compound  symmetry  system  functional  remark  result
delafossite copper indium oxide  -  [11-20], [1-100] shear strain component = +3.6%  HISS  -  calculated band gap Eg 2.66 eV
CsNa2As  R3m  on the lattice of CsNa2P  HSE06  -  calculated band gap Eg 0.45 eV
monoclinic Sc3C2  #12  -  HSE06  -  calculated band gap Eg 0.00 eV
rhombohedral Ti2Mg3  #166  -  r2SCAN+SOC  -  ΔHf 0.06 eV per atom
trigonal SnHfS2Te2  #156  uniaxially strained by +3% along [11-20]  rev-vdW-DF2  -  average DOS within approximately ±0.2 eV of the Fermi level 0.285 states/eV per atom; energy relative to the unstrained structure 3.845 meV/atom; tension-positive uniaxial stress 1.636 GPa
monoclinic Ga2Ca3As4  #15  lattice fixed to that of Ca3Ga2P4  PBEsol  doubtful  static dielectric constant κ 19.7
tetragonal ordered Hf0.5Zr0.5RuP  #115  -  SCAN+rVV10  -  average DOS within approximately ±0.2 eV of the Fermi level 1.078 states/eV per atom
monoclinic SnThTl2S4  #10  -  PBEsol  -  mean atomic volume 27.0 Å³/atom